Simulation summary

We ran PBE+D3 on CuIn2PS2 (I-4m2) (at p = 6 GPa) and found that its computed bandgap energy is 0.1 eV.

When K2HgTiTe4 (I-42m) ((001) in-plane biaxial strain of -1.5%) is calculated with HSE06, the computed bandgap energy is 2.0 eV.